First-principles data

Formula & Method & Remark & 0 K bond dissociation energy [eV] \\
\hline
removal of one chlorine atom from an isolated TiCl2(OH)2 molecule to leave TiCl(OH)2 & CCSD(T)//ωB97X-D3(BJ) & not checked against measurements; some of this molecule's thresholds have a large triples correction & 4.09 \\
Cr(CO)3 → Cr(CO)2 + CO (gas phase) & ωB97M-V//ωB97X-D3(BJ) & not checked against measurements; a ground state's spin is unsure; spin-contaminated & 1.16 \\